Simulation summary

Task: estimate the r²SCAN+rVV10 result for Ho₅Bi₃ [Pnma].
Answer: mean Bader basin volume (Ho) 21.0 Å³ and mean Bader basin volume (Bi) 40.3 Å³

Task: estimate the r2SCAN meta-GGA result for La₃Ga₄Cl [I4/mcm].
Answer: mean Bader basin volume (La) 23.6 Å³, mean Bader basin volume (Ga) 24.4 Å³ and mean Bader basin volume (Cl) 23.3 Å³

Task: estimate the r2SCAN meta-GGA result for RbAgTiF6 [P312].
Answer: mean Bader basin volume (Rb) 27.9 Å³, mean Bader basin volume (Ag) 21.7 Å³, mean Bader basin volume (Ti) 6.5 Å³ and mean Bader basin volume (F) 16.8 Å³

Q: What does r2SCAN meta-GGA give for La₂HfIr₄Si₃ [P4̄m2]?
A: The mean Bader basin volume (La) is 19.8 Å³, the mean Bader basin volume (Hf) is 13.7 Å³, the mean Bader basin volume (Ir) is 23.2 Å³ and the mean Bader basin volume (Si) is 13.1 Å³.

Task: estimate the r2SCAN meta-GGA result for BaCu2CoSe4 [Ama2].
Answer: mean Bader basin volume (Ba) 27.5 Å³, mean Bader basin volume (Cu) 14.4 Å³, mean Bader basin volume (Co) 13.8 Å³ and mean Bader basin volume (Se) 31.2 Å³

Q: What does r2SCAN meta-GGA give for La4AgIn12 [Im-3m]?
A: The mean Bader basin volume (La) is 24.6 Å³, the mean Bader basin volume (Ag) is 23.3 Å³ and the mean Bader basin volume (In) is 27.3 Å³.

Q: What does r²SCAN+U give for Mn₂Ge₃O₈ [C2/m]?
A: The mean Bader basin volume (Mn) is 11.0 Å³, the mean Bader basin volume (Ge) is 6.1 Å³ and the mean Bader basin volume (O) is 12.4 Å³.

Q: What does r2SCAN meta-GGA give for La₂RuGa [P2₁/m]?
A: The mean Bader basin volume (La) is 25.2 Å³, the mean Bader basin volume (Ru) is 26.8 Å³ and the mean Bader basin volume (Ga) is 25.5 Å³.

Q: What does r2SCAN meta-GGA give for Sc2RuPdC [P4/mmm]?
A: The mean Bader basin volume (Sc) is 10.5 Å³, the mean Bader basin volume (Ru) is 19.8 Å³, the mean Bader basin volume (Pd) is 26.0 Å³ and the mean Bader basin volume (C) is 11.6 Å³.

Task: estimate the r²SCAN+rVV10 result for CsKGa₂Br₈ [R3̄].
Answer: mean Bader basin volume (Cs) 39.3 Å³, mean Bader basin volume (K) 22.6 Å³, mean Bader basin volume (Ga) 12.7 Å³ and mean Bader basin volume (Br) 41.3 Å³

Q: What does r2SCAN meta-GGA give for Ta₆NiRu₅ [Immm]?
A: The mean Bader basin volume (Ta) is 13.7 Å³, the mean Bader basin volume (Ni) is 13.5 Å³ and the mean Bader basin volume (Ru) is 18.1 Å³.

Q: What does r2SCAN meta-GGA give for Ca₂RhIr₃As₄ [P4̄m2]?
A: The mean Bader basin volume (Ca) is 13.2 Å³, the mean Bader basin volume (Rh) is 18.9 Å³, the mean Bader basin volume (Ir) is 21.9 Å³ and the mean Bader basin volume (As) is 17.3 Å³.

Task: estimate the r²SCAN+rVV10 result for Cs₄Hf₃Se₁₄ [C2/c].
Answer: mean Bader basin volume (Cs) 38.1 Å³, mean Bader basin volume (Hf) 13.2 Å³ and mean Bader basin volume (Se) 33.5 Å³

Q: What does r2SCAN meta-GGA give for Ag₅GeO₄ [P2₁/c]?
A: The mean Bader basin volume (Ag) is 17.6 Å³, the mean Bader basin volume (Ge) is 7.6 Å³ and the mean Bader basin volume (O) is 12.5 Å³.

Q: What does r2SCAN meta-GGA give for LaY₃Co [Pm3̄m]?
A: The mean Bader basin volume (La) is 39.4 Å³, the mean Bader basin volume (Y) is 24.4 Å³ and the mean Bader basin volume (Co) is 40.3 Å³.

Q: What does r2SCAN meta-GGA give for ErCu2Si2 [I4/mmm]?
A: The mean Bader basin volume (Er) is 15.2 Å³, the mean Bader basin volume (Cu) is 13.7 Å³ and the mean Bader basin volume (Si) is 16.9 Å³.